Simulation summary

## zinc blende gallium arsenide (F4̄3m), Liᵢ, charge +1, atom: Ga with 4 As at 2.44 to 2.50 Å and 1 Li at 2.89 Å, 2.9 Å from the defect
DFT-r2SCAN results
net Bader charge on Ga in the ground state: 0.63 e
Ga Bader charge variation ΔQ with respect to the perfect lattice: -0.04 e

## amorphous InGaZnO₄ with 6.9 OH groups/nm², surface Ga atom (bonded to 3 O, and to N of the adsorbate; 1.0 Å below the adsorbate-free surface's top heavy atom) beside the adsorbed product of the step O-H* + Ti(NMe2)4 → O-Ti(NMe2)3* + HNMe2, coverage 0.86 per nm²
r2SCAN on r2SCAN+rVV10 geometries results
remark: one small patch, and a learned potential made the glass; the surface is metastable, as it has a lower form; the product may have lower forms
Ga Bader charge (ground state): 1.84 e
Q_Bader of Ga (final state, incl. core-hole charge): 2.21 e

## beta-Ga2O3 (C2/m), vacancy of Ga next to a vacancy of O, charge -1, on the Ga site with 4 O at 1.84 to 1.87 Å, the Ga site with 4 O at 1.84 to 1.87 Å, the O site with 3 Ga at 1.84 to 1.94 Å and the Ga site with 4 O at 1.84 to 1.87 Å, atom: Ga with 6 O at 1.93 to 2.03 Å, part of the defect
DFT-r2SCAN results
net Bader charge on Ga in the ground state: 2.00 e

## Si(100)-(2×1) with one OH and one H coadsorbed on each dimer in a non-alternating arrangement along the row, Ga atom (bonded to 3 C, and to O of the surface) of intact adsorbed GaEt3, coverage 0.85 per nm²
r2SCAN on r2SCAN+rVV10 geometries results
Ga Bader charge (ground state): 1.29 e
Q_Bader of Ga (final state, incl. core-hole charge): 1.55 e
core-hole-induced increase in the adsorbate's Bader electron count (overestimates CT): 0.13

## Ir(111) with a quarter monolayer of O adsorbed at fcc hollows in a (2×2) pattern, Ga atom (in CH3Ga; bonded to C, and to 3 Ir of the surface) of reacted GaMe3 (split into CH3Ga (on Ir) and 2 × CH3 (on Ir)), coverage 0.98 per nm²
r2SCAN on r2SCAN+rVV10 geometries results
remark: other products may be lower
Ga Bader charge (ground state): 0.99 e
Q_Bader of Ga (final state, incl. core-hole charge): 0.99 e
core-hole-induced increase in the adsorbate's Bader electron count (overestimates CT): 0.98

## hexagonal gallium nitride, Oᵢ, charge 0
DFT-r2SCAN results
mean QTAIM charge q(Ga) of 2 atoms 2.9 Å from the centre of the defect: 1.63 e
mean QTAIM charge q(N) of 2 atoms 3.0 Å from the centre of the defect: -1.62 e
mean QTAIM charge q(N) of 2 atoms 3.3 Å from the centre of the defect: -1.61 e
Bader charge on a single Ga atom at 3.5 Å from the defect centre: 1.62 e
Bader charge on a single N atom at 3.6 Å from the defect centre: -1.61 e
mean QTAIM charge q(N) of 2 atoms 4.1 Å from the centre of the defect: -1.62 e

## α-SiO₂(0001) (quartz) with 9.7 geminal Si–OH groups per nm², Ga atom (bonded to 3 C, and to O of the surface) of intact adsorbed GaMe3, coverage 0.70 per nm²
r2SCAN on r2SCAN+rVV10 geometries results
Ga Bader charge (ground state): 1.31 e
Q_Bader of Ga (final state, incl. core-hole charge): 1.59 e
core-hole-induced increase in the adsorbate's Bader electron count (overestimates CT): 0.11

## zinc blende gallium phosphide (F4̄3m), O_P, charge -1
DFT-r2SCAN results
mean QTAIM charge q(Ga) of 2 atoms 1.9 Å from the centre of the defect: 1.03 e
Bader charge on a single Ga atom at 2.1 Å from the defect centre: 0.83 e
Bader charge on a single Ga atom at 2.9 Å from the defect centre: 0.55 e
mean QTAIM charge q(P) of 3 atoms 3.3 Å from the centre of the defect: -0.79 e
mean QTAIM charge q(P) of 2 atoms 3.6 Å from the centre of the defect: -0.81 e
Bader charge on a single Ga atom at 3.8 Å from the defect centre: 0.79 e

## F-terminated amorphous Al₂O₃ (7.2 F nm⁻²), Ga atom (bonded to 3 C, and to O of the surface) of intact adsorbed GaMe3, coverage 0.90 per nm²
r2SCAN on r2SCAN+rVV10 geometries results
remark: one small patch, and a learned potential made the glass; the surface is metastable, as it has a lower form; at best metastable, as a reacted form is lower; a bond of the surface opens
Ga Bader charge (ground state): 1.33 e
Q_Bader of Ga (final state, incl. core-hole charge): 1.60 e
core-hole-induced increase in the adsorbate's Bader electron count (overestimates CT): 0.15

## CuAu-I ordered In₀.₅Ga₀.₅As, Asᵢ, In and Ga in alternate (001) planes (the real alloy is mostly random), charge +1
DFT-r2SCAN results
Bader charge on a single Ga atom at 4.5 Å from the defect centre: 0.68 e
Bader charge on a single As atom at 4.6 Å from the defect centre: -0.68 e
mean QTAIM charge q(As) of 2 atoms 4.7 Å from the centre of the defect: -0.68 e

## CuAl₂ (copper dialuminide) (I4/mcm), Ga diffusing by the vacancy mechanism, on Al's site, paired with a vacancy of Al
DFT-r2SCAN results
gallium Bader net charge in the minimum-energy state: -0.32 e
Ga magnetic moment in the lowest-energy configuration: 0.0 μB
ground-state relaxation volume: -3.0 Å³
closest Ga-Cu contact in the lowest-energy structure: 2.55 Å
closest Ga-Al contact in the lowest-energy structure: 2.62 Å